DFT results

We ran r2SCAN on HfTiP (space group P-62m) and found that its phonon-limited basal-plane resistivity at 300 K is 95.03 micro-ohm cm, its c-axis resistivity due to electron-phonon scattering at 300 K is 133.4 micro-ohm cm, its λep is 0.475 and its mean free path le of conduction electrons at 300 K is 2.733 nm.

When ScGe2SbSeS4 (space group Cm) is calculated with MACE-MPA-0 (machine-learned potential), the ΔHf is -0.63 eV atom⁻¹.

When In2NP (space group P3m1) (at 1 GPa) is calculated with PET-OMAD-S (machine-learned potential), the volume per atom is 19.9 Å3/atom.

When ordered Si0.5Ge0.5Cl2 (space group Pmn21) (+3% biaxial strain in the (100) plane) is calculated with HISS, the theoretical lowest direct bandgap is 3.313 eV.

When MgHfRuCu (space group F-43m) is calculated with PBEsol, the ΔHf is -0.20 eV atom⁻¹.

When InB4NAs4 (space group R3m) is calculated with r2SCAN+SOC, the theoretical lowest direct bandgap is 0.359 eV.

We ran r2SCAN on CsRbCaThSe4 (space group P2/m) and found that its volume per atom is 33.8 Å3/atom.

When HfTi2SnC4 (space group P3m1) is calculated with SevenNet-0 (machine-learned potential), the ΔHf is -0.01 eV atom⁻¹.